r²SCAN run on HfF4 (space group C2/c) finished: magnetization M = 0.00 μB/atom
r²SCAN run on CaMn2Bi2 (space group P-3m1) finished: magnetization M = 0.00 μB/atom
r2SCAN+rVV10 run on Ba₂ZrTe₄ (space group No. 55) finished: magnetization M = 0.00 μB/atom
r²SCAN run on Na₂TlYO₄ (space group No. 10) finished: magnetization M = 0.00 μB/atom
r²SCAN run on KLiHfTe₃ (space group No. 63) finished: magnetization M = 0.00 μB/atom
r²SCAN run on LiSn₃ (space group No. 64) finished: magnetization M = 0.00 μB/atom
r²SCAN run on TiBeP₂ (space group No. 156) finished: magnetization M = 0.00 μB/atom
r²SCAN run on LiVMoO₆ (space group No. 146) finished: magnetization M = 0.00 μB/atom